Computed values

According to MS-PBEl, a neutral Te vacancy in Hf2BTe (R-3m) (28-atom cell) has a N(E) within ~0.4 eV of EF of 0.411 states/eV per atom.
According to r²SCAN, a substitutional Al impurity at the Co site (site 2 of 3) in tetragonal Fe7Co5Ni2 (#123) (10% Al) has a N(E) within ~0.4 eV of EF of 0.689 states/eV per atom, a spin polarization near EF of -60.45 %, a total magnetization of the cell of 61.16 μ_B and a highest spin moment of any atom of 3.185 μ_B.
At the OFR2 level, a substitutional Ca impurity at the Nb site in Nb2AlC MAX phase (6.25% Ca) shows a N(E) within ~0.4 eV of EF of 0.364 states/eV per atom.
At the HSE12s level, a neutral interstitial C atom in hexagonal ScNi6P4 (#187) (33-atom cell) shows a N(E) within ~0.4 eV of EF of 0.265 states/eV per atom.
At the HSE06 level, a substitutional Ta impurity at the Ni site in trigonal Ni2In3 (#164) (1 in 12) shows a N(E) within ~0.4 eV of EF of 0.290 states/eV per atom.
According to r²SCAN, a neutral Sb vacancy in LaYSbO2 (I4mm) (25-atom cell) (remark: doubtful: the cell's symmetry or starting geometry may have kept it from a lower structure) has a N(E) within ~0.4 eV of EF of 0.214 states/eV per atom.
According to HSE06, Cu3AsS4 (P-43m) has a N(E) within ~0.4 eV of EF of 0.125 states/eV per atom.
According to v2-sregTM, neutral antisite Si on the Au sublattice (5-fold site) in tetragonal YAu2Al4Si (#129) (32-atom cell) has a N(E) within ~0.4 eV of EF of 0.303 states/eV per atom.
At the rMS-RPBEl level, tetragonal Nb3MoRu2 (#123) shows a N(E) within ~0.4 eV of EF of 0.841 states/eV per atom.
At the HSE06 level, orthorhombic Ti4Cu3Ag3 (#38) (remark: not the ground state) shows a N(E) within ~0.4 eV of EF of 0.455 states/eV per atom, a spin polarization near EF of -1.55 % and a highest spin moment of any atom of 0.893 μ_B.
At the HSE06 level, neutral antisite Nb on the Cr sublattice in tetragonal Nb2Cr (#139) (27-atom cell) shows a N(E) within ~0.4 eV of EF of 0.827 states/eV per atom.
At the HSEsol level, Ba2Sr2Cu (P4/mmm) shows a N(E) within ~0.4 eV of EF of 0.899 states/eV per atom.
According to r²SCAN+rVV10, neutral antisite Mn on the Y sublattice in tetragonal YMn2B2 (#139) (25-atom cell) has a N(E) within ~0.4 eV of EF of 0.453 states/eV per atom, a spin polarization near EF of -9.86 %, a total magnetization of the cell of 24.81 μ_B and a highest spin moment of any atom of 4.388 μ_B.
According to MS-PBEl, a substitutional P impurity at the N site (site 5 of 7) in tetragonal Hf3Zr3TiN7 (#107) (7.14% P) has a N(E) within ~0.4 eV of EF of 0.354 states/eV per atom.
According to PBEsol, a neutral Pt vacancy defect in orthorhombic PtPd2Ni5 (#25) (32-atom cell) has a N(E) within ~0.4 eV of EF of 1.500 states/eV per atom, a spin polarization near EF of -56.00 %, a total magnetization of the cell of 17.59 μ_B and a highest spin moment of any atom of 0.794 μ_B.
According to HISS, a neutral interstitial H atom in trigonal ZrNbTe4 (#164) (24-atom cell) has a N(E) within ~0.4 eV of EF of 0.305 states/eV per atom.
At the r²SCAN level, a neutral Se vacancy defect (site 2 of 4) in trigonal TaSn2S2Se4 (#156) (36-atom cell) shows a N(E) within ~0.4 eV of EF of 0.248 states/eV per atom.
According to r²SCAN, orthorhombic RuPdGa2 (#65) has a N(E) within ~0.4 eV of EF of 0.256 states/eV per atom.
At the LDA level, orthorhombic Ta2NbWS8 (#25) shows a N(E) within ~0.4 eV of EF of 0.551 states/eV per atom.
At the r²SCAN level, rhombohedral Nb2Cr3Co (#166) shows a N(E) within ~0.4 eV of EF of 1.304 states/eV per atom.
At the HSE06 level, a substitutional Cd impurity at the In site in tetragonal Yb2InGe2 (#127) (1 in 6) (remark: doubtful) shows a N(E) within ~0.4 eV of EF of 0.408 states/eV per atom.
At the r²SCAN+rVV10 level, As substituting for Se (site 1 of 5) in Nb2Mo2S3Se5 (Cm) (1 in 15) shows a N(E) within ~0.4 eV of EF of 0.432 states/eV per atom.
At the r²SCAN+SOC level, Pb substituting for V in A15 V3Ge (Pm-3n) (1 in 24) shows a N(E) within ~0.4 eV of EF of 0.853 states/eV per atom.
According to r²SCAN+rVV10, tetragonal Ir8Al7Co (#139) (close pair) has a N(E) within ~0.4 eV of EF of 0.160 states/eV per atom, a spin polarization near EF of -4.00 %, a total magnetization of the cell of 5.248 μ_B and a highest spin moment of any atom of 2.103 μ_B.